DFT results

[optPBE-vdW] triclinic ZrTa3Si4C8 [P1, #1] (remark: doubtful: it includes the strain energy of another functional's geometry): alloy formation enthalpy from the Cm parent compounds TaSiC2 and ZrSiC2 = -2.825 meV/atom
[DFT-r2SCAN] tetragonal ZrRhPdAl (100) surface [I-4m2, #119], film 6.2 angstroms in thickness: work function φ = 3.95 eV
[HSEsol] orthorhombic Sc2PdCuAl4 [Amm2, #38], Zr_Sc defect (next to 10 Al and 3 Cu), site fraction 1/8: near-Fermi-level density of states (DOS, window half-width ≈ 0.4 eV) = 0.253 states/eV per atom
[DFT-r2SCAN] trigonal Ca3Mg4Y2 (10-10) surface [P-3m1, #164], film 9.5 angstroms in thickness: near-Fermi-level density of states (DOS, window half-width ≈ 0.2 eV) = 1.075 states/eV per atom
[DFT-PBEsol] Pb4SnSSe4 [R3m], As substituting for S, 1 in 4 (remark: doubtful): substitution energy = 1.25 eV
[DFT-r2SCAN] orthorhombic NbCoGe (010) surface [Pnma, #62], film 7.4 angstroms in thickness: near-Fermi-level density of states (DOS, window half-width ≈ 0.2 eV) = 0.949 states/eV per atom
[DFT-HSE06] trigonal Li2ReBr6 [P-31m, #162] (remark: not the ground state; doubtful): CBM effective mass = 2.23 m_e
[r2SCAN+SOC] monoclinic W5Mo (110) surface [C2/m, #12], film 9.0 angstroms in thickness: near-Fermi-level density of states (DOS, window half-width ≈ 0.2 eV) = 0.643 states/eV per atom
[HSE06+D3(BJ)] monoclinic Zr2VS4Te2 [Cm, #8], neutral H_i defect, 27-atom supercell, elemental reference states (remark: doubtful: it includes the strain energy of another functional's geometry): formation enthalpy = -0.56 eV
[DFT-HSE06] cubic Ni2Si (dinickel silicide) [Fm-3m, #225], (111)-oriented surface, film 9.1 angstroms in thickness: near-Fermi-level density of states (DOS, window half-width ≈ 0.2 eV) = 0.263 states/eV per atom
[PET-OMat-S (machine-learned potential)] orthorhombic CrPt5 (010) surface [Cmmm, #65], film 11.7 angstroms in thickness: surface formation energy = 1.74 J/m^2
[DFT-PBEsol] monoclinic Ba2SrTaO6 [C2/m, #12]: formation energy per atom = -2.81 eV atom⁻¹
[DFT-HSE06] monoclinic In5P2As2Sb [Cm, #8], neutral Vac_In defect (next to 2 As and 2 P), 30-atom supercell, elemental reference states (remark: doubtful: it includes the strain energy of another functional's geometry): formation enthalpy = 4.57 eV
[optB86b-vdW] trigonal NaCuCdS2 [P3m1, #156], Ag_Cd defect, site fraction 1/9: computed largest Eg near the Fermi energy = 0.380 eV, computed E_gap (HOMO-LUMO) = 0.000 eV
[optB86b-vdW] Y2Ga2I5Cl3 [P1] (remark: doubtful: it includes the strain energy of another functional's geometry): alloy formation enthalpy from the C2/m parent compounds YGaI4 and YGaCl4 = 9.331 meV/atom
[DFT-r2SCAN] tetragonal VPt3Zn2 [P4/mmm, #123]: volume per atom = 14.1 A^3/atom
[HISS] monoclinic Pb7Se6Te [C2/m, #12]: CBM effective mass = 0.15 m_e
[SCAN] KNa2YBr5Cl [P1] (remark: doubtful): reciprocal of the direction-averaged inverse hole effective mass = 6.429 m_e
[DFT-HSE06] Ba3Ti2PbO9 [P-3m1]: computed largest Eg near the Fermi energy = 3.484 eV, computed E_gap (HOMO-LUMO) = 3.484 eV
[DFT-HSE06] orthorhombic La2WN4 (001) surface [Fddd, #70], film 9.8 angstroms in thickness: computed bandgap = 2.14 eV
[DFT-PBEsol] TaMoN [Cm] (remark: doubtful: it relaxed to a cell whose proportions differ from the given one's by over 8%): near-Fermi-level density of states (DOS, window half-width ≈ 0.2 eV) = 0.594 states/eV per atom, ⟨vF⟩ = 4.029 10⁵ m/s
[PET-OMat-S (machine-learned potential)] monoclinic Na4GaI5 [C2/m, #12]: lowest zone-center optical phonon frequency (negative if imaginary) = 35.67 cm^-1
[HSE06+D3(BJ)] orthorhombic Cu2Te (copper(I) telluride) [Cmcm, #63]: near-Fermi-level density of states (DOS, window half-width ≈ 0.4 eV) = 0.304 states/eV per atom
[PET-MAD-S 1.6 (machine-learned potential)] hexagonal CaCdPH (11-20) surface [P6_3mc, #186], film 6.3 angstroms in thickness: surface formation energy = 0.78 J/m^2